Computed values

Calculations on a (116)-oriented surface of Sr2Cu2ZnO2Te2 (I4/mmm) with r²SCAN yield a surface energy of 0.57 J/m2. Calculations on a (001)-oriented surface of KIn6SbAs4Te2 (P-4m2) with r²SCAN yield a surface energy of 0.23 J/m2. With r2SCAN+U, we obtain for a (001)-oriented surface of Pd3Ti2Ta2O12 (C2/m) a surface energy of 1.90 J/m2. Calculations on a (101)-oriented surface of Al17O21N3 (Cm) with r2SCAN+rVV10 (remark: may be polar) yield a surface energy of 2.08 J/m2. Calculations on the (001) surface of W4GaB4 (Immm) with PBEsol yield a surface energy of 1.42 J/m2. Calculations on a (411)-oriented surface of Sr4Ti3GeO12 (Im-3m) with r²SCAN yield a surface energy of 1.21 J/m2. Calculations on a (111)-oriented surface of Y2BiInS6 (Ibca) with r²SCAN yield a surface energy of 0.40 J/m2. Calculations on a (110)-oriented surface of TiGe (Pnma) with r²SCAN yield a surface energy of 1.42 J/m2. Calculations on the (110) surface of BeGa2SiN4 (Pna21) with r²SCAN yield a surface energy of 1.83 J/m2. With r²SCAN, we obtain for a (110)-oriented surface of Mg2RhTiTaO8 (C2) (remark: may be polar) a surface energy of 1.31 J/m2. With r2SCAN+rVV10, we obtain for a (10-13)-oriented surface of CsMgBi (P63/mmc) a surface energy of 0.40 J/m2. With r²SCAN, we obtain for the (101) surface of LiAc2NbO6 (P21/c) a surface energy of 0.94 J/m2. Calculations on the (010) surface of BaSnSeS (P21/c) with r2SCAN+rVV10 yield a surface energy of 0.36 J/m2. With r²SCAN, we obtain for a (100)-oriented surface of TiRu4AlSi2 (P4/mmm) a surface energy of 2.43 J/m2. Calculations on a (100)-oriented surface of CdRh2S4 (Fd-3m) with r²SCAN yield a surface energy of 0.96 J/m2. Calculations on the (0001) surface of Ba13Au14Sb14 (P-3) with r²SCAN yield a surface energy of 0.66 J/m2. Calculations on the (001) surface of Cs6PtGa4S10 (C2/m) with r²SCAN yield a surface energy of 0.14 J/m2. Calculations on a (11-23)-oriented surface of tellurium hexafluoride (R-3) with r2SCAN+rVV10 yield a surface energy of 0.13 J/m2. With r2SCAN+rVV10, we obtain for a (10-1)-oriented surface of CsRbPtGe2 (P-1) a surface energy of 0.46 J/m2. With r²SCAN, we obtain for a (102)-oriented surface of FeCoGe2 (P21) a surface energy of 1.22 J/m2. Calculations on a (011)-oriented surface of Bi8In3IrTa3AsO28 (P1) with r²SCAN yield a surface energy of 0.81 J/m2. With r2SCAN+rVV10, we obtain for the (010) surface of K2In(HF2)S2 (C2221) a surface energy of 0.53 J/m2. Calculations on a (112)-oriented surface of SrCa2CuZn2Si3 (Cmcm) with LDA yield a surface energy of 1.14 J/m2. Calculations on the (31-1) surface of Ca3Mg5F16 (C2/c) with r2SCAN+rVV10 yield a surface energy of 0.95 J/m2.